{"formula": "ordered HgSbSe2.5S0.5", "case": "two-dimensional crystal", "xc": "PBEsol+D3", "remark": "doubtful: it includes the strain energy of another functional's geometry", "alloy formation energy referenced to the corresponding HgSbS3 and HgSbSe3 sheets [meV per atom]": 1.552}